At the r²SCAN ΔSCF on r²SCAN+rVV10 geometries level, an N atom (bonded to 3 C, and to Zr of the surface) of intact adsorbed NEt3 on hydroxyl-covered monoclinic ZrO2(-111) with a bridging OH density of 4.5 × 10¹⁴ cm⁻² (coverage 0.75 × 10¹⁴ cm⁻²) (remark: not checked against measurements) shows a core-level N 1s binding-energy shift (relative to N bonded to 3 C in gaseous NEt3) of -0.17 eV, an initial-state part of the N 1s shift (relative to N bonded to 3 C in gaseous NEt3) of 1.16 eV and a final-state (screening) part of the N 1s shift (relative to N bonded to 3 C in gaseous NEt3) of -1.33 eV.